## F6INa (R-3, no. 148)
vdW-DF-C09 results
average volume per atom: 14.4 A^3/atom

## Ni3Si3Ti2Zr (P3m1, no. 156)
SCAN+rVV10 results
average volume per atom: 14.7 A^3/atom

## S2TeY2 (Immm, no. 71)
r2SCAN+D3(BJ) results
average volume per atom: 29.8 A^3/atom

## CuNiTaW (Pmmm, no. 47)
HSE12 results
average volume per atom: 13.9 A^3/atom